Computed values

| Crystal | Symmetry | Case | Method | Volume [A^3/atom] |
|---|---|---|---|---|
| AgNa3O | Pm-3m, No. 221 | -2.4% isotropic strain within the (001) plane | DFT (PBEsol) | 18.8 |